Calculated properties

r2SCAN+SOC + Boltzmann transport with a constant mean free path gives SrZnSb2 [Pnma, #62] (relaxed using the r2SCAN functional, b the shortest axis and a the longest) (remark: not checked against measurements; without dispersion, so weakly bound layers or chains may lie too far apart; its Fermi surface is small, so slight doping could change this greatly) a transverse orbital magnetoresistance Δρ/ρ (averaged over three axes, with field times mean free path at 100 T nm) of 7.9 %, a transverse orbital magnetoresistance Δρ/ρ (averaged over three axes, with field times mean free path at 1000 T nm) of 250 %, a longitudinal orbital magnetoresistance Δρ/ρ (averaged over three axes, with field times mean free path at 100 T nm) of 1.9 % and a longitudinal orbital magnetoresistance Δρ/ρ (averaged over three axes, with field times mean free path at 1000 T nm) of 21 %.
r2SCAN + Boltzmann transport with a constant mean free path predicts that La3TlC [Pm-3m, #221] (cell and coordinates from the r²SCAN meta-GGA) (remark: not checked against measurements) has a transverse orbital magnetoresistance Δρ/ρ (averaged over three axes, with field times mean free path at 100 T nm) of 5.4 %, a transverse orbital magnetoresistance Δρ/ρ (averaged over three axes, with field times mean free path at 1000 T nm) of 110 %, a longitudinal orbital magnetoresistance Δρ/ρ (averaged over three axes, with field times mean free path at 100 T nm) of 2.7 % and a longitudinal orbital magnetoresistance Δρ/ρ (averaged over three axes, with field times mean free path at 1000 T nm) of 23 %.
LAK + Boltzmann transport with a constant mean free path predicts that YMoC2 [Pnma, #62] (structure optimized with r2SCAN, axes chosen so that c > a > b) (remark: not checked against measurements) has a transverse orbital magnetoresistance Δρ/ρ (averaged over three axes, with field times mean free path at 100 T nm) of 2.1 %, a transverse orbital magnetoresistance Δρ/ρ (averaged over three axes, with field times mean free path at 1000 T nm) of 58 %, a longitudinal orbital magnetoresistance Δρ/ρ (averaged over three axes, with field times mean free path at 100 T nm) of 0.92 % and a longitudinal orbital magnetoresistance Δρ/ρ (averaged over three axes, with field times mean free path at 1000 T nm) of 19 %.
LAK + Boltzmann transport with a constant mean free path gives NaTl-type LiCd (cell and coordinates from the r²SCAN meta-GGA) (remark: not checked against measurements) a transverse orbital magnetoresistance Δρ/ρ (averaged over three axes, with field times mean free path at 100 T nm) of 0.56 %, a transverse orbital magnetoresistance Δρ/ρ (averaged over three axes, with field times mean free path at 1000 T nm) of 20 %, a longitudinal orbital magnetoresistance Δρ/ρ (averaged over three axes, with field times mean free path at 100 T nm) of 0.32 % and a longitudinal orbital magnetoresistance Δρ/ρ (averaged over three axes, with field times mean free path at 1000 T nm) of 10 %.
r2SCAN + Boltzmann transport with a constant mean free path gives ScRuP [P-62m, #189] (cell and coordinates from the r²SCAN meta-GGA) (remark: not checked against measurements) a transverse orbital magnetoresistance Δρ/ρ (averaged over three axes, with field times mean free path at 100 T nm) of 0.45 %, a transverse orbital magnetoresistance Δρ/ρ (averaged over three axes, with field times mean free path at 1000 T nm) of 31 %, a longitudinal orbital magnetoresistance Δρ/ρ (averaged over three axes, with field times mean free path at 100 T nm) of 0.32 % and a longitudinal orbital magnetoresistance Δρ/ρ (averaged over three axes, with field times mean free path at 1000 T nm) of 17 %.
PBEsol + Boltzmann transport with a constant mean free path predicts that BaRh2P2 [I4/mmm, #139] (cell and coordinates from the r²SCAN meta-GGA) (remark: not checked against measurements) has a transverse orbital magnetoresistance Δρ/ρ (averaged over three axes, with field times mean free path at 100 T nm) of 0.92 %, a transverse orbital magnetoresistance Δρ/ρ (averaged over three axes, with field times mean free path at 1000 T nm) of 31 %, a longitudinal orbital magnetoresistance Δρ/ρ (averaged over three axes, with field times mean free path at 100 T nm) of 0.39 % and a longitudinal orbital magnetoresistance Δρ/ρ (averaged over three axes, with field times mean free path at 1000 T nm) of 13 %.
PBEsol + Boltzmann transport with a constant mean free path predicts that Cs7O [P-6m2, #187] (cell and coordinates from the r²SCAN meta-GGA) (remark: not checked against measurements) has a transverse orbital magnetoresistance Δρ/ρ (averaged over three axes, with field times mean free path at 100 T nm) of 15 %, a transverse orbital magnetoresistance Δρ/ρ (averaged over three axes, with field times mean free path at 1000 T nm) of 210 %, a longitudinal orbital magnetoresistance Δρ/ρ (averaged over three axes, with field times mean free path at 100 T nm) of 7.5 % and a longitudinal orbital magnetoresistance Δρ/ρ (averaged over three axes, with field times mean free path at 1000 T nm) of 59 %.
PBEsol + Boltzmann transport with a constant mean free path predicts that Lu2Au [Pnma, #62] (structure optimized with r2SCAN, axes chosen so that c > a > b) (remark: not checked against measurements) has a transverse orbital magnetoresistance Δρ/ρ (averaged over three axes, with field times mean free path at 100 T nm) of 3.4 %, a transverse orbital magnetoresistance Δρ/ρ (averaged over three axes, with field times mean free path at 1000 T nm) of 73 %, a longitudinal orbital magnetoresistance Δρ/ρ (averaged over three axes, with field times mean free path at 100 T nm) of 1.9 % and a longitudinal orbital magnetoresistance Δρ/ρ (averaged over three axes, with field times mean free path at 1000 T nm) of 27 %.
PBEsol + Boltzmann transport with a constant mean free path predicts that La2RhSi3 [P6/mmm] (r2SCAN structure) (remark: not checked against measurements) has a transverse orbital magnetoresistance Δρ/ρ (averaged over three axes, with field times mean free path at 100 T nm) of 4.3 %, a transverse orbital magnetoresistance Δρ/ρ (averaged over three axes, with field times mean free path at 1000 T nm) of 91 %, a longitudinal orbital magnetoresistance Δρ/ρ (averaged over three axes, with field times mean free path at 100 T nm) of 2.3 % and a longitudinal orbital magnetoresistance Δρ/ρ (averaged over three axes, with field times mean free path at 1000 T nm) of 31 %.
r2SCAN+SOC + Boltzmann transport with a constant mean free path predicts that Pt3Ga [I4/mcm] (r2SCAN structure) (remark: not checked against measurements; the lattice has imaginary phonons at 295 K in one or more functionals) has a transverse orbital magnetoresistance Δρ/ρ (averaged over three axes, with field times mean free path at 100 T nm) of 0.74 %, a transverse orbital magnetoresistance Δρ/ρ (averaged over three axes, with field times mean free path at 1000 T nm) of 27 %, a longitudinal orbital magnetoresistance Δρ/ρ (averaged over three axes, with field times mean free path at 100 T nm) of 0.46 % and a longitudinal orbital magnetoresistance Δρ/ρ (averaged over three axes, with field times mean free path at 1000 T nm) of 17 %.
PBEsol + Boltzmann transport with a constant mean free path predicts that NaCl-type LaSe (cell and coordinates from the r²SCAN meta-GGA) (remark: not checked against measurements; without dispersion, so weakly bound layers or chains may lie too far apart) has a transverse orbital magnetoresistance Δρ/ρ (averaged over three axes, with field times mean free path at 100 T nm) of 0.18 %, a transverse orbital magnetoresistance Δρ/ρ (averaged over three axes, with field times mean free path at 1000 T nm) of 4.8 %, a longitudinal orbital magnetoresistance Δρ/ρ (averaged over three axes, with field times mean free path at 100 T nm) of 0.11 % and a longitudinal orbital magnetoresistance Δρ/ρ (averaged over three axes, with field times mean free path at 1000 T nm) of 1.5 %.
PBEsol + Boltzmann transport with a constant mean free path predicts that PdSn [Pnma, #62] (structure optimized with r2SCAN, axes chosen so that c > a > b) (remark: not checked against measurements) has a transverse orbital magnetoresistance Δρ/ρ (averaged over three axes, with field times mean free path at 100 T nm) of 1.6 %, a transverse orbital magnetoresistance Δρ/ρ (averaged over three axes, with field times mean free path at 1000 T nm) of 34 %, a longitudinal orbital magnetoresistance Δρ/ρ (averaged over three axes, with field times mean free path at 100 T nm) of 0.56 % and a longitudinal orbital magnetoresistance Δρ/ρ (averaged over three axes, with field times mean free path at 1000 T nm) of 11 %.
r2SCAN + Boltzmann transport with a constant mean free path gives CaNi2As2 [I4/mmm, #139] (cell and coordinates from the r²SCAN meta-GGA) (remark: not checked against measurements) a transverse orbital magnetoresistance Δρ/ρ (averaged over three axes, with field times mean free path at 100 T nm) of 0.76 %, a transverse orbital magnetoresistance Δρ/ρ (averaged over three axes, with field times mean free path at 1000 T nm) of 22 %, a longitudinal orbital magnetoresistance Δρ/ρ (averaged over three axes, with field times mean free path at 100 T nm) of 0.19 % and a longitudinal orbital magnetoresistance Δρ/ρ (averaged over three axes, with field times mean free path at 1000 T nm) of 6.7 %.
LAK + Boltzmann transport with a constant mean free path gives LiYGa4 [P-6m2, #187] (cell and coordinates from the r²SCAN meta-GGA) (remark: not checked against measurements) a transverse orbital magnetoresistance Δρ/ρ (averaged over three axes, with field times mean free path at 100 T nm) of 2.7 %, a transverse orbital magnetoresistance Δρ/ρ (averaged over three axes, with field times mean free path at 1000 T nm) of 160 %, a longitudinal orbital magnetoresistance Δρ/ρ (averaged over three axes, with field times mean free path at 100 T nm) of 0.27 % and a longitudinal orbital magnetoresistance Δρ/ρ (averaged over three axes, with field times mean free path at 1000 T nm) of 5.6 %.
PBEsol + Boltzmann transport with a constant mean free path predicts that SrPdSn3 [I4mm, #107] (cell and coordinates from the r²SCAN meta-GGA) (remark: not checked against measurements) has a transverse orbital magnetoresistance Δρ/ρ (averaged over three axes, with field times mean free path at 100 T nm) of 2.7 %, a transverse orbital magnetoresistance Δρ/ρ (averaged over three axes, with field times mean free path at 1000 T nm) of 62 %, a longitudinal orbital magnetoresistance Δρ/ρ (averaged over three axes, with field times mean free path at 100 T nm) of 1.5 % and a longitudinal orbital magnetoresistance Δρ/ρ (averaged over three axes, with field times mean free path at 1000 T nm) of 24 %.
r2SCAN+SOC + Boltzmann transport with a constant mean free path gives SrPdAs [P63/mmc] (r2SCAN structure) (remark: not checked against measurements) a transverse orbital magnetoresistance Δρ/ρ (averaged over three axes, with field times mean free path at 100 T nm) of 0.52 %, a transverse orbital magnetoresistance Δρ/ρ (averaged over three axes, with field times mean free path at 1000 T nm) of 26 %, a longitudinal orbital magnetoresistance Δρ/ρ (averaged over three axes, with field times mean free path at 100 T nm) of 0.11 % and a longitudinal orbital magnetoresistance Δρ/ρ (averaged over three axes, with field times mean free path at 1000 T nm) of 2.1 %.
PBEsol + Boltzmann transport with a constant mean free path predicts that BaAg2 [P6/mmm, #191] (cell and coordinates from the r²SCAN meta-GGA) (remark: not checked against measurements) has a transverse orbital magnetoresistance Δρ/ρ (averaged over three axes, with field times mean free path at 100 T nm) of 1.2 %, a transverse orbital magnetoresistance Δρ/ρ (averaged over three axes, with field times mean free path at 1000 T nm) of 43 %, a longitudinal orbital magnetoresistance Δρ/ρ (averaged over three axes, with field times mean free path at 100 T nm) of 0.75 % and a longitudinal orbital magnetoresistance Δρ/ρ (averaged over three axes, with field times mean free path at 1000 T nm) of 13 %.
LAK + Boltzmann transport with a constant mean free path predicts that Ta3Ga2 [P4/mbm, #127] (cell and coordinates from the r²SCAN meta-GGA) (remark: not checked against measurements) has a transverse orbital magnetoresistance Δρ/ρ (averaged over three axes, with field times mean free path at 100 T nm) of 1.2 %, a transverse orbital magnetoresistance Δρ/ρ (averaged over three axes, with field times mean free path at 1000 T nm) of 36 %, a longitudinal orbital magnetoresistance Δρ/ρ (averaged over three axes, with field times mean free path at 100 T nm) of 0.30 % and a longitudinal orbital magnetoresistance Δρ/ρ (averaged over three axes, with field times mean free path at 1000 T nm) of 6.9 %.
r2SCAN+SOC + Boltzmann transport with a constant mean free path gives fluorite-type PtAl2 (cell and coordinates from the r²SCAN meta-GGA) (remark: not checked against measurements) a transverse orbital magnetoresistance Δρ/ρ (averaged over three axes, with field times mean free path at 100 T nm) of 0.20 %, a transverse orbital magnetoresistance Δρ/ρ (averaged over three axes, with field times mean free path at 1000 T nm) of 12 %, a longitudinal orbital magnetoresistance Δρ/ρ (averaged over three axes, with field times mean free path at 100 T nm) of 0.14 % and a longitudinal orbital magnetoresistance Δρ/ρ (averaged over three axes, with field times mean free path at 1000 T nm) of 8.3 %.
HSE06 + Boltzmann transport with a constant mean free path gives Ca3TlN [Pm-3m] (r2SCAN structure) (remark: not checked against measurements) a transverse orbital magnetoresistance Δρ/ρ (averaged over three axes, with field times mean free path at 100 T nm) of 1.3 %, a transverse orbital magnetoresistance Δρ/ρ (averaged over three axes, with field times mean free path at 1000 T nm) of 27 %, a longitudinal orbital magnetoresistance Δρ/ρ (averaged over three axes, with field times mean free path at 100 T nm) of 0.069 % and a longitudinal orbital magnetoresistance Δρ/ρ (averaged over three axes, with field times mean free path at 1000 T nm) of 1.3 %.
LAK + Boltzmann transport with a constant mean free path gives LaPt4In [F-43m] (r2SCAN structure) (remark: not checked against measurements) a transverse orbital magnetoresistance Δρ/ρ (averaged over three axes, with field times mean free path at 100 T nm) of 1.2 %, a transverse orbital magnetoresistance Δρ/ρ (averaged over three axes, with field times mean free path at 1000 T nm) of 50 %, a longitudinal orbital magnetoresistance Δρ/ρ (averaged over three axes, with field times mean free path at 100 T nm) of 0.71 % and a longitudinal orbital magnetoresistance Δρ/ρ (averaged over three axes, with field times mean free path at 1000 T nm) of 31 %.
HSE06 + Boltzmann transport with a constant mean free path gives YCu2Ge2 [I4/mmm] (r2SCAN structure) (remark: not checked against measurements) a transverse orbital magnetoresistance Δρ/ρ (averaged over three axes, with field times mean free path at 100 T nm) of 0.80 %, a transverse orbital magnetoresistance Δρ/ρ (averaged over three axes, with field times mean free path at 1000 T nm) of 23 %, a longitudinal orbital magnetoresistance Δρ/ρ (averaged over three axes, with field times mean free path at 100 T nm) of 0.50 % and a longitudinal orbital magnetoresistance Δρ/ρ (averaged over three axes, with field times mean free path at 1000 T nm) of 14 %.
r2SCAN + Boltzmann transport with a constant mean free path gives Ru7B3 [P63mc, #186] (cell and coordinates from the r²SCAN meta-GGA) (remark: not checked against measurements) a transverse orbital magnetoresistance Δρ/ρ (averaged over three axes, with field times mean free path at 100 T nm) of 4.0 %, a transverse orbital magnetoresistance Δρ/ρ (averaged over three axes, with field times mean free path at 1000 T nm) of 76 %, a longitudinal orbital magnetoresistance Δρ/ρ (averaged over three axes, with field times mean free path at 100 T nm) of 1.7 % and a longitudinal orbital magnetoresistance Δρ/ρ (averaged over three axes, with field times mean free path at 1000 T nm) of 23 %.
PBEsol + Boltzmann transport with a constant mean free path gives BaNi2P4 [Immm] (r2SCAN structure, axes a < b < c) (remark: not checked against measurements) a transverse orbital magnetoresistance Δρ/ρ (averaged over three axes, with field times mean free path at 100 T nm) of 1.3 %, a transverse orbital magnetoresistance Δρ/ρ (averaged over three axes, with field times mean free path at 1000 T nm) of 49 %, a longitudinal orbital magnetoresistance Δρ/ρ (averaged over three axes, with field times mean free path at 100 T nm) of 0.31 % and a longitudinal orbital magnetoresistance Δρ/ρ (averaged over three axes, with field times mean free path at 1000 T nm) of 7.5 %.
PBEsol + Boltzmann transport with a constant mean free path gives Sr10Al4Si6O [Immm, #71] (crystal structure from r²SCAN, cell edges a, b, c in order of increasing length) (remark: not checked against measurements) a transverse orbital magnetoresistance Δρ/ρ (averaged over three axes, with field times mean free path at 100 T nm) of 2.4 %, a transverse orbital magnetoresistance Δρ/ρ (averaged over three axes, with field times mean free path at 1000 T nm) of 110 %, a longitudinal orbital magnetoresistance Δρ/ρ (averaged over three axes, with field times mean free path at 100 T nm) of 0.71 % and a longitudinal orbital magnetoresistance Δρ/ρ (averaged over three axes, with field times mean free path at 1000 T nm) of 18 %.
PBEsol + Boltzmann transport with a constant mean free path predicts that YAl2Ge2 [P-3m1, #164] (cell and coordinates from the r²SCAN meta-GGA) (remark: not checked against measurements) has a transverse orbital magnetoresistance Δρ/ρ (averaged over three axes, with field times mean free path at 100 T nm) of 0.84 %, a transverse orbital magnetoresistance Δρ/ρ (averaged over three axes, with field times mean free path at 1000 T nm) of 28 %, a longitudinal orbital magnetoresistance Δρ/ρ (averaged over three axes, with field times mean free path at 100 T nm) of 0.59 % and a longitudinal orbital magnetoresistance Δρ/ρ (averaged over three axes, with field times mean free path at 1000 T nm) of 27 %.
HSE06 + Boltzmann transport with a constant mean free path gives Ca2Ir2Si [C2/c] (r2SCAN structure, axes b < c < a) (remark: not checked against measurements) a transverse orbital magnetoresistance Δρ/ρ (averaged over three axes, with field times mean free path at 100 T nm) of 1.6 %, a transverse orbital magnetoresistance Δρ/ρ (averaged over three axes, with field times mean free path at 1000 T nm) of 43 %, a longitudinal orbital magnetoresistance Δρ/ρ (averaged over three axes, with field times mean free path at 100 T nm) of 0.94 % and a longitudinal orbital magnetoresistance Δρ/ρ (averaged over three axes, with field times mean free path at 1000 T nm) of 24 %.
r2SCAN + Boltzmann transport with a constant mean free path gives Nb2InC MAX phase [P63/mmc, #194] (cell and coordinates from the r²SCAN meta-GGA) (remark: not checked against measurements) a transverse orbital magnetoresistance Δρ/ρ (averaged over three axes, with field times mean free path at 100 T nm) of 1.1 %, a transverse orbital magnetoresistance Δρ/ρ (averaged over three axes, with field times mean free path at 1000 T nm) of 28 %, a longitudinal orbital magnetoresistance Δρ/ρ (averaged over three axes, with field times mean free path at 100 T nm) of 0.54 % and a longitudinal orbital magnetoresistance Δρ/ρ (averaged over three axes, with field times mean free path at 1000 T nm) of 13 %.
r2SCAN + Boltzmann transport with a constant mean free path gives LiGe [I41/amd] (r2SCAN structure) (remark: not checked against measurements) a transverse orbital magnetoresistance Δρ/ρ (averaged over three axes, with field times mean free path at 100 T nm) of 3.4 %, a transverse orbital magnetoresistance Δρ/ρ (averaged over three axes, with field times mean free path at 1000 T nm) of 79 %, a longitudinal orbital magnetoresistance Δρ/ρ (averaged over three axes, with field times mean free path at 100 T nm) of 1.8 % and a longitudinal orbital magnetoresistance Δρ/ρ (averaged over three axes, with field times mean free path at 1000 T nm) of 30 %.
HSE06 + Boltzmann transport with a constant mean free path gives LuHCl [R-3m] (r2SCAN structure) (remark: not checked against measurements; without dispersion, so weakly bound layers or chains may lie too far apart) a transverse orbital magnetoresistance Δρ/ρ (averaged over three axes, with field times mean free path at 100 T nm) of 1.0 %, a transverse orbital magnetoresistance Δρ/ρ (averaged over three axes, with field times mean free path at 1000 T nm) of 68 %, a longitudinal orbital magnetoresistance Δρ/ρ (averaged over three axes, with field times mean free path at 100 T nm) of 0.13 % and a longitudinal orbital magnetoresistance Δρ/ρ (averaged over three axes, with field times mean free path at 1000 T nm) of 2.1 %.
PBEsol + Boltzmann transport with a constant mean free path predicts that LuNi2 Laves phase [Fd-3m] (r2SCAN structure) (remark: not checked against measurements) has a transverse orbital magnetoresistance Δρ/ρ (averaged over three axes, with field times mean free path at 100 T nm) of 1.9 %, a transverse orbital magnetoresistance Δρ/ρ (averaged over three axes, with field times mean free path at 1000 T nm) of 57 %, a longitudinal orbital magnetoresistance Δρ/ρ (averaged over three axes, with field times mean free path at 100 T nm) of 1.0 % and a longitudinal orbital magnetoresistance Δρ/ρ (averaged over three axes, with field times mean free path at 1000 T nm) of 21 %.
HSE06 + Boltzmann transport with a constant mean free path gives NaPb3 [Pm-3m, #221] (cell and coordinates from the r²SCAN meta-GGA) (remark: not checked against measurements) a transverse orbital magnetoresistance Δρ/ρ (averaged over three axes, with field times mean free path at 100 T nm) of 2.2 %, a transverse orbital magnetoresistance Δρ/ρ (averaged over three axes, with field times mean free path at 1000 T nm) of 42 %, a longitudinal orbital magnetoresistance Δρ/ρ (averaged over three axes, with field times mean free path at 100 T nm) of 1.1 % and a longitudinal orbital magnetoresistance Δρ/ρ (averaged over three axes, with field times mean free path at 1000 T nm) of 19 %.